crystal & case & theory & remark & energy of the transition state less that on the clean surface, both relative to the gas [eV] \\
\hline
decomposition of chemisorbed HI into hydrogen and iodine adatoms on Mo(110) pre-covered with 6.2 iodine atoms per nm² & 1.12 nm² cell & optB88-vdW//rev-vdW-DF2 & the same calculation in rev-vdW-DF2 missed its lab check on clean surfaces' barriers; the clean surface's value is doubtful & 0.69 \\
reaction Ru(acac)2(CO)2* → Ru(acac)(CO)2* + acac* on Ru(0001) precovered with 5.7 NH per nm² & 1.59 nm² cell, acac: acetylacetonate & r2SCAN+rVV10//rev-vdW-DF2 & the same calculation in rev-vdW-DF2 missed its lab check on clean surfaces' barriers; DFT didn't follow the whole path; the clean surface's value is doubtful & 0.94 \\